First-principles data

Compound; Space group; System; Theory; Average volume per atom [Å^3/atom]
tetragonal ZrNbCN; P4/mmm, No. 123; -0.5% uniaxial strain parallel to [001]; PBEsol; 11.5